{"compound": "Cr2Si6V", "space_group": "I4/mmm", "method": "r²SCAN", "average volume per atom [Å³/atom]": 12}
{"compound": "chromium(II) diphosphate", "space_group": "C2/c", "method": "r2SCAN+U", "B0 [GPa]": 91}
{"compound": "KBaBi2O6", "space_group": "Fm-3m", "method": "r2SCAN+rVV10", "calculated bandgap energy [eV]": 0.0}
{"compound": "Cu2MgGeTe4", "space_group": "I-42m", "system": "temperature: 600, bands: hse06, carriers: electrons, doping: 19", "method": "r2SCAN's bands fitted to HSE06's (with spin-orbit coupling)", "electronic band gap used (HSE06 hybrid functional, spin-orbit effects included) [eV]": 0.69}